DFT results

Task: estimate the r2SCAN result for an O atom (bonded to 1 In, 1 Ga and 2 Zn; 3.79 Å from the defect) at interstitial H (charge +1; as a hydroxyl; nearest metals In at 2.6 Å, In at 2.6 Å, In at 3.0 Å, Ga at 3.0 Å and Zn at 3.3 Å) in a-InGaZnO<sub>4</sub> (low density, 4.75 g/cc) (remark: not checked against measurements; a learned potential made the glass; without the cell's charged background, about 0.2 eV higher per unit of positive charge; with the core hole its sign may differ).
Answer: initial-state oxygen 1s core-electron binding energy minus its mean value in the film without defects 0.30 eV and ΔE<sub>B</sub>(O 1s, initial state) with respect to the same site in the defect-free cell 0.24 eV